DFT results

| Crystal | Theory | Remark | Result |
|---|---|---|---|
| cubic CdTe(110)/tetragonal InGaSb₂(112) [zincblende (110)], coincidence cell 2 | r2SCAN+rVV10 with dielectric-dependent hybrid r2SCAN band edges | not checked against measurements | valence band offset (CdTe relative to InGaSb₂) -1.00 eV; conduction band offset (CdTe relative to InGaSb₂) 0.56 eV |
| CaZrO₃/PbSn₀.₇₅Hf₀.₂₅O₃, coherently strained to (001)-oriented La₀.₅Bi₀.₅ScO₃ | a dielectric-dependent hybrid + spin-orbit coupling | this method failed a lab check: barrier for electrons | conduction band offset (PbSn0.75Hf0.25O3 relative to CaZrO3) -1.850 eV |
| cubic Ca₄Al₆O₁₃(100)/rhombohedral Ca₂PI(101̄4) interface | r2SCAN+rVV10 | - | work of separation per unit area 1.09 J/m2; shortest interatomic distance across the interface 2.19 angstrom; dipole potential step across the interface -1.35 eV |
| cubic ZrC(100)/rhombohedral BaTiO₃(112̄0) interface | r2SCAN+rVV10 | this method failed a lab check: work of separation | work of separation per unit area 1.12 J/m2 |
| Be(0001) on a CaF₂(110) substrate | r2SCAN+rVV10 with HSE06 band edges | - | E_c − E_F at the interface 4.33 eV |
| crystalline Hf₃VN₄ on an amorphous ZrO₂ substrate | DFT-r2SCAN | a learned potential made the glass | Φ_m of the separated electrode 2.899 eV; work of separation W_sep without relaxation 2.827 J/m2 |
| amorphous Sn₀.₄Ti₀.₆O₂–GaN interface | r2SCAN with hybrid band edges | a learned potential made the glass; this method failed a lab check: barrier for electrons | electron injection barrier 0.344 eV |
| bilayer Ca2CuO2Br2 | r2SCAN+rVV10 | this method failed a lab check: normal stiffness | k_n 36.8 GPa/nm |
| Pmc21 InGaN2(110) [wurtzite (10-10)] on P42/mmc PtS(101) | r2SCAN+rVV10 with HSE06 band edges | - | valence band offset (InGaN₂ relative to PtS) -0.62 eV; conduction band offset (InGaN₂ relative to PtS) -0.59 eV |
| Si(110)–Gd₃Si₅ interface | r2SCAN with HSE06 band edges | this method failed its lab check; 4f levels left out | E_c − E_F at the interface 0.42 eV; E_F − E_v at the interface 0.70 eV |
| β-Al0.5Ga1.5O3/β-Al0.75In0.5Ga0.75O3 on β-Ga2O3(001) | a dielectric-dependent hybrid + spin-orbit coupling | this method failed a lab check: barrier for holes | valence band offset (β-Al₀.₅Ga₁.₅O₃ relative to β-Al₀.₇₅In₀.₅Ga₀.₇₅O₃) -0.089 eV |
| cubic AlP(110)/cubic ScNiSb(110) | r2SCAN+rVV10 with HSE06 band edges | - | valence band offset (AlP relative to ScNiSb) -1.36 eV; conduction band offset (AlP relative to ScNiSb) 0.55 eV |
| Si/Si0.78125Ge0.1875Sn0.03125 on Si(110) | HSE06 + spin-orbit coupling | - | conduction band offset (Si₀.₇₈₁₂₅Ge₀.₁₈₇₅Sn₀.₀₃₁₂₅ relative to Si) 0.004 eV; valence band offset (Si relative to Si₀.₇₈₁₂₅Ge₀.₁₈₇₅Sn₀.₀₃₁₂₅) -0.338 eV; calculated energy gap of Si 1.123 eV; calculated energy gap of Si₀.₇₈₁₂₅Ge₀.₁₈₇₅Sn₀.₀₃₁₂₅ 0.789 eV |
| YSi on ZnO(0001) | DFT-r2SCAN | - | energy per unit interface area -4.61 J/m2 |
| orthorhombic Ba₂ZnAs₂(110)/rhombohedral YOF(0001) interface | r2SCAN+rVV10 | - | work of separation per unit area 0.29 J/m2; shortest interatomic distance across the interface 2.76 angstrom; dipole potential step across the interface -0.25 eV |
| Ba₃Rh on an amorphous Al₂O₃ substrate | r2SCAN with HSE06 band edges | a learned potential made the glass; doubtful | E_F − E_v at the interface 5.152 eV |
| P21/m Nb2Se3(10-1) on Cmcm MgTi2O5(110) | r2SCAN+rVV10 | - | shortest interatomic distance across the interface 2.45 angstrom; dipole potential step across the interface 0.09 eV |
| SiGe(001)–Gd interface | DFT-r2SCAN | - | energy per unit interface area -2.63 J/m2 |
| bilayer TaNi2Se3 | r2SCAN+rVV10 | - | k_n 64.9 GPa/nm; in-plane interlayer spring constant per unit area (k_∥) 13.9 GPa/nm; vertical gap between the layers' outermost atomic centres 2.839 angstrom |
| Im-3m Nb(110) on P63mc CdSe(10-10) | r2SCAN+rVV10 | - | shortest interatomic distance across the interface 2.63 angstrom; dipole potential step across the interface -0.20 eV |
| Pb(111)/ML SnSe junction | r2SCAN+rVV10 | - | ideal work of separation (unrelaxed) 0.498 J/m2; interface distance d 3.254 angstrom; work function Φ of the contact 3.826 eV; vacuum level with the sheet relative to that without it 0.090 eV |
| hexagonal NbN(101̄0)/rhombohedral PdCoO₂(011̄2) interface | r2SCAN+rVV10 | - | work of separation per unit area 2.72 J/m2; shortest interatomic distance across the interface 1.96 angstrom; work function difference (NbN minus PdCoO₂) 0.36 eV |
| P-4m2 AlInP2(112) [zincblende (110)] on P-4m2 InGaAs2(112) [zincblende (110)] | DFT-HSE06 | not checked against measurements | valence band offset (AlInP₂ relative to InGaAs₂) -0.78 eV; conduction band offset (AlInP₂ relative to InGaAs₂) 0.81 eV |
| Al3Ta on amorphous Al2O3 | r2SCAN with HSE06 band edges | a learned potential made the glass; doubtful | E_F − E_v at the interface 4.687 eV |
| Pnma GdAlO3(100) on I-42d SiO2(110) | r2SCAN+rVV10 with HSE06 band edges | 4f levels left out | valence band offset (GdAlO₃ relative to SiO₂) 1.42 eV; conduction band offset (GdAlO₃ relative to SiO₂) 0.43 eV |
| Pmn21 Cu2CdSiS4(110) on P-3m1 Pd3P2S8(0001) | r2SCAN+rVV10 with HSE06 band edges | - | valence band offset (Cu₂CdSiS₄ relative to Pd₃P₂S₈) 1.41 eV; conduction band offset (Cu₂CdSiS₄ relative to Pd₃P₂S₈) 1.25 eV |
| ZrGe2 on Ge(110) | DFT-r2SCAN | - | energy per unit interface area 1.13 J/m2 |
| tetragonal ZnSiAs₂(100)/orthorhombic BaSiO₃(001) interface | r2SCAN+rVV10 | - | work of separation per unit area 0.34 J/m2; shortest interatomic distance across the interface 1.93 angstrom; dipole potential step across the interface 2.02 eV |
| ScNi2 on BeTe(001) | DFT-r2SCAN | - | energy per unit interface area 0.46 J/m2 |
| cubic TiW(100) [bcc (100)]/trigonal CdAs₂O₆(101̄2) interface | r2SCAN+rVV10 | - | shortest interatomic distance across the interface 1.80 angstrom; dipole potential step across the interface -1.11 eV |
| P-3m1 Tm2O2S(0001) on R-3 CaSnO3(0001) | r2SCAN+rVV10 with HSE06 band edges | 4f levels left out | valence band offset (Tm₂O₂S relative to CaSnO₃) 2.28 eV; conduction band offset (Tm₂O₂S relative to CaSnO₃) 1.61 eV |
| 4H-SiC(0001̄)–Y₅Sn₃ interface | DFT-r2SCAN | - | energy per unit interface area 1.81 J/m2 |